At the r2SCAN+rVV10 level, MoO₂Cl₂ adsorbed on bare rutile-phase TiO₂(110) (molecular adsorption, coverage 0.87 nm⁻²) (remark: at best metastable, as a reacted form is lower in r2SCAN+rVV10) shows a shortest bond from adsorbate Mo to surface O of 1.90 Å, a shortest bond from adsorbate O to surface Ti of 1.82 Å, a largest change in Mo-O bond length on adsorption of 0.222 Å and a largest change in Mo-Cl bond length on adsorption of 0.072 Å.